Calculated properties

tetragonal Ti4TaFe5(110) slab [P4/mmm, tetragonal], 6.2 Å film | DFT-PBEsol | average DOS within approximately ±0.2 eV of the Fermi level: 0.997 states/eV per atom | spin polarization P close to the Fermi level: -31.90 % | largest atomic spin magnetic moment: 1.019 Bohr magnetons
rhombohedral SrCrF6(11-20) slab [R-3m, rhombohedral], 7.1 Å film | DFT (r2SCAN) | theoretical electronic band gap: 0.8 eV